Computed values

Compound  System  Theory  Remark  ΔE$_{rxn}$ [eV]
intact Al–O bond close to the Al$_{2}$O$_{3}$/Ge(001) interface  0.9 Å into the amorphous Al2O3 from interface 1, the upper (001) face of Ge against Al2O3, total charge 0, reaction: Al-O + H2O → Al-OH + H-O  HISS  one path at one site in one model; an end point may not be fully relaxed; the end is hardly a minimum; the path dips below its start; not checked against measurements  0.40
O dangling bond (backed by one Si) near the interface of SiO$_{2}$ on Si$_{0.5}$Ge$_{0.5}$(001) strained to Si  5.3 Å into the amorphous SiO2 from interface 1, total charge 0, reaction: O-H + H′2 → O-H′ + HH′  r2SCAN+rVV10  one path at one site in one model; the reactants have a lower arrangement; the products have a lower arrangement; the same calculation in HSE06 missed its lab check  -0.06
an O vacancy near the interface of Al2O3 on As-terminated GaAs(001)  1.8 Å into the amorphous Al2O3 from interface 1, the upper As-terminated (001) face of GaAs against Al2O3, total charge 0, reaction: the O vacancy + H2 → 2 H on its cations  HISS  one path at one site in one model; not checked against measurements  -0.67
O vacancy near the SiO$_{2}$/GaN interface, polar faces of GaN  6.1 Å into the amorphous SiO2 from interface 1, the Ga face, (0001), of GaN against SiO2, total charge 0, reaction: Si-Si + a free H atom → Si• + H-Si, or a bridge of H  RPBE  one path at one site in one model; the start was held apart, and is no minimum; not checked against measurements  -1.63
a Ga dangling bond (backed by three N) near the interface of SiO2 on the polar faces of Al0.25Ga0.75N  0.6 Å into the Al0.25Ga0.75N from interface 1, the metal face, (0001), of Al0.25Ga0.75N against SiO2, total charge 0, reaction: among the atoms of Ga• + NH3, a step that breaks Ga-N and N-H and forms Al-N and Ga-H  HISS  one path at one site in one model; the molecule starts bonded to another atom; an end point may not be fully relaxed; the path dips below its start; not checked against measurements  0.85
host oxygen atom close to the Si$_{4}$O$_{5}$N$_{2}$/Si(001) interface  0.2 Å into the Si from interface 1, total charge +1, reaction: H in a bond of the channel → H on the interface's O  HISS  one path at one site in one model; an end point may not be fully relaxed; the reactants have a lower arrangement; not checked against measurements  -0.25
near-interface As dangling bond back-bonded to one Al, one Ga and one In in Al$_{2}$O$_{3}$/As-terminated In$_{0.5}$Ga$_{0.5}$As(001)  1.1 Å into the In0.5Ga0.5As from interface 1, the upper As-terminated (001) face of In0.5Ga0.5As against Al2O3, total charge 0, reaction: among the atoms of As-H + HF, a step that breaks As-H, Al-O and F-H and forms As-As, O-Al, O-Al, Al-O, Al-O and H-H  r²SCAN  one path at one site in one model; an end point may not be fully relaxed; may include a change elsewhere in the stack; not checked against measurements  -1.50